Simulation summary

PBE+D3(BJ) run on ordered AlS₀.₅Se₀.₅ (P6̄m2) finished: K_0 = 33 GPa
AM05 run on o-HfO₂ (Pca2₁), neutral O-site vacancy (V_O) (4-fold site), simulation box of 24 atoms finished: computed widest band gap in the vicinity of the Fermi level = 2.236 eV, computed energy of the lowest unoccupied state relative to the highest occupied state = 1.306 eV [measured: undoped HfO2 (monoclinic, P21/c): band gap = 6.0 eV (approximate)]
GGA-PBEsol run on CoPd2Ni (Pmm2), (110) surface, 4.3 Å film finished: electron work function = 5.14 eV
revPBE run on O₂Zr (100) (P4₂/nmc), 7.2 Å thin film finished: γ_surf = 0.79 J/m^2 [measured: O2Zr (tetragonal, P42/nmc): mean surface energy = 0.9 J/m² (powder, nanostructure, surface enthalpy, nanocrystalline, area from XRD crystallite size, oxide melt solution calorimetry)]